With DFT (r2SCAN), we obtain for Ni2CoSe4 in C2/m a largest atomic moment of 1.06 μB, a magnetisation of 0.00 T and a size of the spin polarisation at Fermi level of 0.0 %.